Simulation summary

r2SCAN predicts that As3CZr5 (P63/mcm) has a volume of 17.4 Å³/atom.
r2SCAN gives BaCa2P2 (I4/mmm) a volume of 30.4 Å³/atom.